formula	space group	theory	D_calc [g cm⁻³]	mean nearest-neighbour distance [Å]	a [Å]	b [Å]	lattice parameter c [Å]	⟨dNN⟩ (Ge site, 6-fold coordination) [Å]
ZrPb2GeO6	Amm2	DFT (PBEsol)	8.303	1.986	7.603	5.859	6.053	2.031